1. TiAl3 [I4/mmm], dilute Zr solute: r²SCAN (remark: it replaces Ti) solution energy referenced to the solute chemical potential at saturation 0.19 eV, solute-induced volume change 7.2 Å³ per solute atom
2. LaRh2Ge2 [I4/mmm], dilute Mn solute: r²SCAN (remark: it replaces Rh) solution energy referenced to the solute chemical potential at saturation 0.19 eV, solute-induced volume change 0.9 Å³ per solute atom, impurity moment μ_imp 3.5 Bohr magnetons
3. HfMoN2 [Pnma], dilute Sc solute: r²SCAN (remark: it replaces Hf) solution energy referenced to the solute chemical potential at saturation -0.31 eV, solute-induced volume change -0.7 Å³ per solute atom
4. V2IrB2 [Pnnm], dilute Mg solute: r²SCAN (remark: it replaces V) solution energy referenced to the solute chemical potential at saturation 1.08 eV, solute-induced volume change 3.1 Å³ per solute atom
5. cubic ZrC, dilute O incorporated on the C sublattice: r²SCAN solution energy referenced to the solute chemical potential at saturation -0.25 eV, solute-induced volume change -1.5 Å³ per solute atom
6. V3S [P42/nbc], dilute Mn solute: r²SCAN (remark: it replaces S) solution energy referenced to the solute chemical potential at saturation 0.62 eV, solute-induced volume change 2.9 Å³ per solute atom
7. romarchite (SnO), dilute Ta incorporated on the Sn sublattice: r2SCAN+rVV10 solution energy referenced to the solute chemical potential at saturation 3.93 eV, solute-induced volume change -6.0 Å³ per solute atom, maximum binding energy between the solute and a neighbouring vacancy 1.74 eV
8. Cu2HgSnTe4 [I-42m], dilute Ta solute: r2SCAN+rVV10 (remark: it replaces Sn) solution energy referenced to the solute chemical potential at saturation 2.18 eV, solute-induced volume change -5.9 Å³ per solute atom, impurity moment μ_imp 0.5 Bohr magnetons